amorphous In-Zn oxide (In:Zn = 2:1), In atom (with a share of the trapped electrons; neighbours O at 2.05, 2.18, 2.19 and 2.30 Å; nearest metal In at 2.83 Å; 2.03 Å from the defect) at an O vacancy (charge 0; the missing O was bonded to 3 In; nearest metals In at 1.6 Å, In at 2.0 Å, In at 2.3 Å, In at 3.6 Å and In at 3.6 Å)
functional: HSE06 ΔSCF on r2SCAN geometries
remark: not checked against measurements; a learned potential made the glass; it may ionize in a larger cell
E_B(In 3d) − ⟨E_B(In 3d, defect-free film)⟩: -0.37 eV

low-density amorphous structure of InGaZnO4 at 5.53 grams per cubic centimetre, In atom (with a share of the trapped electrons; neighbours O at 2.08, 2.16, 2.38 and 2.40 Å; nearest metal Ga at 2.76 Å; 1.81 Å from the defect) at an O vacancy (charge 0; the missing O was bonded to 2 In and 2 Ga; nearest metals Ga at 1.7 Å, In at 1.8 Å, In at 2.4 Å, Ga at 2.5 Å and In at 3.3 Å)
functional: LAK ΔSCF on r2SCAN geometries
remark: not checked against measurements; a learned potential made the glass
E_B(In 3d) − ⟨E_B(In 3d, defect-free film)⟩: -0.32 eV

a-In–Ga–Zn–O with cation ratio In:Ga:Zn = 3:1:2, In atom (with a share of the trapped electrons; neighbours O at 2.10, 2.19, 2.20 and 2.37 Å; nearest metal In at 2.96 Å; 2.75 Å from the defect) at interstitial H (charge -1; as a hydroxyl; nearest metals In at 2.7 Å, In at 2.8 Å, In at 2.8 Å, Ga at 2.9 Å and Zn at 3.3 Å)
functional: HSE06 ΔSCF on r2SCAN geometries
remark: not checked against measurements; a learned potential made the glass; it may ionize in a larger cell; metals trap two of the electrons, and in HSE06 such forms are almost never as stable as charge +1; without the cell's charged background, about 0.2 eV higher per unit of positive charge
E_B(In 3d) − ⟨E_B(In 3d, defect-free film)⟩: -0.62 eV

a-In–Ga–Zn–O with cation ratio In:Ga:Zn = 5:1:6, metal with a share of the trapped electrons at interstitial H (charge -1; with two electrons trapped on metals)
functional: LAK ΔSCF on r2SCAN geometries
remark: not checked against measurements; a learned potential made the glass; without the cell's charged background, about 0.2 eV higher per unit of positive charge; most sites may ionize in a larger cell; some sites aren't minima in HSE06; most sites include a lasting rearrangement of the glass; most sites are probably less stable than at charge +1
average In 3d binding energy shift for 17 sites occupied by In, with respect to the In average in the defect-free film: -0.37 eV
minimum In 3d core-level binding-energy shift over 17 In sites (relative to the In mean in the defect-free film): -0.64 eV
In 3d BE shift vs. the defect-free film's In mean (highest of 17 sites occupied by In): -0.10 eV
mean In 3d core-level binding-energy shift over the 9 sites bonded to 3 O (relative to the In mean in the defect-free film): -0.39 eV
mean In 3d core-level binding-energy shift over the 8 sites bonded to 4 O (relative to the In mean in the defect-free film): -0.35 eV
average Zn 2p binding energy shift for 7 sites occupied by Zn, with respect to the Zn average in the defect-free film: -0.15 eV

bixbyite In2O3 [Ia-3], S on O's site, charge 0, atom: In with 5 O at 2.10 to 2.29 Å and 1 S at 2.49 Å, 2.5 Å from the defect
functional: PBEsol ΔSCF on r2SCAN geometries
remark: such values missed their lab check, which had only other elements
ΔE_B(In 3d) relative to the same site in the perfect lattice: 0.10 eV
In 3d core-level binding energy shift relative to the average over In sites in the perfect crystal: 0.11 eV

amorphous In-Ga oxide (In:Ga = 3:1), In atom (with a share of the trapped electrons; neighbours O at 2.07, 2.15, 2.16 and 2.19 Å; nearest metal In at 2.87 Å; 2.19 Å from the defect) at an O vacancy (charge 0; the missing O was bonded to 4 In; nearest metals In at 1.8 Å, In at 2.2 Å, In at 2.3 Å, In at 2.4 Å and Ga at 3.6 Å)
functional: HSE06 ΔSCF on r2SCAN geometries
remark: not checked against measurements; a learned potential made the glass
E_B(In 3d) − ⟨E_B(In 3d, defect-free film)⟩: -0.31 eV

a-In–Ga–Zn–O with cation ratio In:Ga:Zn = 3:1:1, In atom (with a share of the trapped electrons; neighbours O at 2.13, 2.18 and 2.34 Å; nearest metal Zn at 2.61 Å; 2.87 Å from the defect) at interstitial H (charge -1; as a hydroxyl; nearest metals In at 2.7 Å, In at 2.8 Å, In at 2.9 Å, Ga at 2.9 Å and Zn at 3.1 Å)
functional: LAK ΔSCF on r2SCAN geometries
remark: not checked against measurements; a learned potential made the glass; it may ionize in a larger cell; metals trap two of the electrons, and in HSE06 such forms are almost never as stable as charge +1; includes a lasting rearrangement of the glass; without the cell's charged background, about 0.2 eV higher per unit of positive charge
E_B(In 3d) − ⟨E_B(In 3d, defect-free film)⟩: -0.67 eV

a-In–Ga–Zn–O with cation ratio In:Ga:Zn = 2:3:1, In atom (neighbours O at 2.04, 2.16, 2.24, 2.28 and 2.39 Å; nearest metal Zn at 3.24 Å; 3.01 Å from the defect) at interstitial H (charge +1; as a hydroxyl; nearest metals Ga at 2.6 Å, In at 2.6 Å, Ga at 2.7 Å, In at 2.8 Å and In at 3.0 Å)
functional: LAK ΔSCF on r2SCAN geometries
remark: not checked against measurements; a learned potential made the glass; without the cell's charged background, about 0.2 eV higher per unit of positive charge
E_B(In 3d) − ⟨E_B(In 3d, defect-free film)⟩: 0.70 eV

a-In–Ga–Zn–O with cation ratio In:Ga:Zn = 2:2:1, In atom (with a share of the trapped electrons; neighbours O at 2.17, 2.18, 2.20 and 2.25 Å; nearest metal Ga at 2.64 Å; 2.79 Å from the defect) at interstitial H (charge -1; as a hydroxyl; nearest metals Ga at 2.7 Å, In at 2.7 Å, In at 2.8 Å, In at 2.9 Å and In at 3.1 Å)
functional: LAK ΔSCF on r2SCAN geometries
remark: not checked against measurements; a learned potential made the glass; metals trap two of the electrons, and in HSE06 such forms are almost never as stable as charge +1; without the cell's charged background, about 0.2 eV higher per unit of positive charge
E_B(In 3d) − ⟨E_B(In 3d, defect-free film)⟩: -0.54 eV

a-In–Ga–Zn–O with cation ratio In:Ga:Zn = 2:1:3, metal with a share of the trapped electrons at interstitial H (charge -1; with two electrons trapped on metals)
functional: r2SCAN ΔSCF
remark: not checked against measurements; a learned potential made the glass; without the cell's charged background, about 0.2 eV higher per unit of positive charge; some sites may ionize in a larger cell; most sites include a lasting rearrangement of the glass; most sites are probably less stable than at charge +1
average In 3d binding energy shift for 6 sites occupied by In, with respect to the In average in the defect-free film: -0.26 eV
minimum In 3d core-level binding-energy shift over 6 In sites (relative to the In mean in the defect-free film): -0.65 eV
In 3d BE shift vs. the defect-free film's In mean (highest of 6 sites occupied by In): 0.17 eV

a-InZnO (In:Zn = 1:1), In atom (with a share of the trapped electrons; neighbours O at 2.05, 2.18 and 2.22 Å; nearest metal In at 2.95 Å; 3.88 Å from the defect) at interstitial H (charge -1; as a hydroxyl; nearest metals In at 2.6 Å, In at 2.6 Å, Zn at 2.7 Å, In at 2.7 Å and In at 2.9 Å)
functional: LAK ΔSCF on r2SCAN geometries
remark: not checked against measurements; a learned potential made the glass; it may ionize in a larger cell; metals trap two of the electrons, and in HSE06 such forms are almost never as stable as charge +1; without the cell's charged background, about 0.2 eV higher per unit of positive charge
E_B(In 3d) − ⟨E_B(In 3d, defect-free film)⟩: -0.21 eV

a-In–Ga–Zn–O with cation ratio In:Ga:Zn = 1:2:1, In atom (with a share of the trapped electrons; neighbours O at 2.09, 2.12 and 2.21 Å; nearest metal Ga at 2.56 Å; 6.19 Å from the defect) at interstitial H (charge -1; as a hydroxyl; nearest metals Zn at 2.3 Å, Ga at 2.4 Å, Zn at 2.9 Å, In at 2.9 Å and Ga at 3.0 Å)
functional: LAK ΔSCF on r2SCAN geometries
remark: not checked against measurements; a learned potential made the glass; metals trap two of the electrons, and in HSE06 such forms are almost never as stable as charge +1; includes a lasting rearrangement of the glass; without the cell's charged background, about 0.2 eV higher per unit of positive charge
E_B(In 3d) − ⟨E_B(In 3d, defect-free film)⟩: -0.15 eV

amorphous In-Ga-Zn oxide (In:Ga:Zn = 4:1:1), In atom (with a share of the trapped electrons; neighbours O at 2.17, 2.24, 2.39 and 2.42 Å; nearest metal In at 3.04 Å; 3.83 Å from the defect) at interstitial H (charge -1; as a hydroxyl; nearest metals Ga at 2.4 Å, In at 2.6 Å, In at 2.7 Å, In at 2.8 Å and In at 3.2 Å)
functional: LAK ΔSCF on r2SCAN geometries
remark: not checked against measurements; a learned potential made the glass; metals trap two of the electrons, and in HSE06 such forms are almost never as stable as charge +1; includes a lasting rearrangement of the glass; without the cell's charged background, about 0.2 eV higher per unit of positive charge
E_B(In 3d) − ⟨E_B(In 3d, defect-free film)⟩: -0.22 eV

bixbyite In2O3(001) capped with amorphous Al2O3, In atom (bonded to 6 O at 2.13 to 2.22 Å; 6.2 Å into the bixbyite In2O3 from the interface) in a stack
functional: HSE06 ΔSCF
remark: atoms' shifts narrowly missed their lab check; one small model of the interface
core-level In 3d binding-energy shift (relative to the mean line inside the bixbyite In2O3): 0.00 eV

c-silicon, indium-copper pair (In_Si–Cu_i), charge 0, atom: In with 4 Si at 2.50 to 2.60 Å and 1 Cu at 2.69 Å, part of the defect
functional: PBEsol ΔSCF on r2SCAN geometries
remark: such values missed their lab check, which had only other elements; one k-point can split like atoms by about 0.3 eV
In 3d core-level binding energy shift relative to substitutional In on the Si site in charge state -1: 0.46 eV

a-InZnO (In:Zn = 5:1), In atom (neighbours O at 2.11, 2.13, 2.14, 2.19 and 2.24 Å; H at 1.92 Å; nearest metal In at 3.07 Å; 1.92 Å from the defect) at interstitial H (charge -1; as H on metal; nearest metals In at 1.9 Å, In at 1.9 Å, In at 2.1 Å, In at 3.0 Å and In at 3.2 Å)
functional: HSE06 ΔSCF on r2SCAN geometries
remark: not checked against measurements; a learned potential made the glass; usually not the lowest form at this charge; without the cell's charged background, about 0.2 eV higher per unit of positive charge
E_B(In 3d) − ⟨E_B(In 3d, defect-free film)⟩: -0.24 eV

a-In–Ga–Zn–O with cation ratio In:Ga:Zn = 4:2:3, In atom (with a share of the trapped electrons; neighbours O at 2.16, 2.18, 2.24, 2.25 and 2.28 Å; nearest metal In at 2.80 Å; 4.8 Å from the defect) at interstitial H (charge -1; as a hydroxyl; nearest metals In at 2.6 Å, In at 2.7 Å, In at 2.8 Å, In at 2.8 Å and Zn at 3.1 Å)
functional: r2SCAN ΔSCF
remark: not checked against measurements; a learned potential made the glass; it may ionize in a larger cell; metals trap two of the electrons, and in HSE06 such forms are almost never as stable as charge +1; includes a lasting rearrangement of the glass; without the cell's charged background, about 0.2 eV higher per unit of positive charge
E_B(In 3d) − ⟨E_B(In 3d, defect-free film)⟩: -0.39 eV

amorphous In-Ga-Zn oxide (In:Ga:Zn = 3:2:1), In atom (neighbours O at 2.13, 2.19, 2.20 and 2.30 Å; H at 1.77 Å; nearest metal Ga at 2.92 Å; 1.77 Å from the defect) at an O vacancy holding one H (charge -1; as H on metal; the missing O was bonded to 2 In and 1 Zn; nearest metals In at 2.0 Å, Zn at 2.3 Å, In at 2.5 Å, Ga at 2.8 Å and Ga at 3.4 Å)
functional: HSE06 ΔSCF on r2SCAN geometries
remark: not checked against measurements; a learned potential made the glass; it may ionize in a larger cell; metals trap two of the electrons, and in HSE06 such forms are almost never as stable as charge +1; without the cell's charged background, about 0.2 eV higher per unit of positive charge
E_B(In 3d) − ⟨E_B(In 3d, defect-free film)⟩: 0.55 eV

a-In–Ga–Zn–O with cation ratio In:Ga:Zn = 1:1:2, In atom (neighbours O at 2.03, 2.11, 2.18, 2.22 and 2.31 Å; nearest metal In at 3.00 Å; 2.0 Å from the defect) at an O vacancy (charge +2; the missing O was bonded to 2 In and 2 Zn; nearest metals In at 2.0 Å, Zn at 2.4 Å, In at 2.5 Å, Zn at 3.2 Å and Zn at 3.3 Å)
functional: r2SCAN ΔSCF
remark: not checked against measurements; a learned potential made the glass; includes a lasting rearrangement of the glass; without the cell's charged background, about 0.2 eV higher per unit of positive charge
E_B(In 3d) − ⟨E_B(In 3d, defect-free film)⟩: 0.39 eV

a-InGaO (In:Ga = 2:1), In atom (neighbours O at 2.06, 2.07, 2.15, 2.21 and 2.38 Å; nearest metal In at 3.19 Å; 2.61 Å from the defect) at an O vacancy (charge +2; the missing O was bonded to 3 In and 1 Ga; nearest metals Ga at 2.1 Å, In at 2.2 Å, In at 2.6 Å, In at 2.6 Å and Ga at 3.3 Å)
functional: r2SCAN ΔSCF
remark: not checked against measurements; a learned potential made the glass; without the cell's charged background, about 0.2 eV higher per unit of positive charge
E_B(In 3d) − ⟨E_B(In 3d, defect-free film)⟩: 0.74 eV

a-In–Ga–Zn–O with cation ratio In:Ga:Zn = 2:1:1, In atom (with a share of the trapped electrons; neighbours O at 2.09, 2.26 and 2.32 Å; nearest metal Zn at 2.60 Å; 3.84 Å from the defect) at interstitial H (charge -1; as a hydroxyl; nearest metals Ga at 2.4 Å, Zn at 2.5 Å, In at 2.6 Å, Zn at 2.7 Å and Ga at 3.1 Å)
functional: HSE06 ΔSCF on r2SCAN geometries
remark: not checked against measurements; a learned potential made the glass; metals trap two of the electrons, and in HSE06 such forms are almost never as stable as charge +1; includes a lasting rearrangement of the glass; without the cell's charged background, about 0.2 eV higher per unit of positive charge
E_B(In 3d) − ⟨E_B(In 3d, defect-free film)⟩: -0.03 eV

a-Al2O3-coated a-InGaZnO4, In atom (bonded to 6 O at 2.10 to 2.37 Å; 2.9 Å from the defect's centre; 0.6 Å into the amorphous Al2O3 from the interface) at an O vacancy with added N (charge +2; spin moment 1 μB; 2.5 Å into the amorphous Al2O3 from the interface) in a stack
functional: HSE06 ΔSCF
remark: atoms' shifts narrowly missed their lab check; one small model of the interface; the mean of any spin-split line; includes a wider rearrangement of the stack; atoms move off their sites
In 3d binding energy shift with respect to the same atom without the defect: 0.78 eV

zinc-blende indium(III) phosphide, phosphorus vacancy, charge -1, atom: In with 4 P at 2.55 to 2.58 Å, 5.0 Å from the defect
functional: HSE06 ΔSCF on r2SCAN geometries
remark: such values missed their lab check, which had only other elements; one k-point can split like atoms by about 0.3 eV
In 3d core-level shift (CLS) referenced to the ideal bulk crystal: -0.31 eV